DFT results

r2SCAN+rVV10 gives cubic hafnium nitride (100)/cubic scandium trialuminide (100) a work of separation of 1.92 J m-2, a shortest nearest-neighbour distance across the interface of 2.32 Å and a contact potential difference (CPD) of -2.27 eV.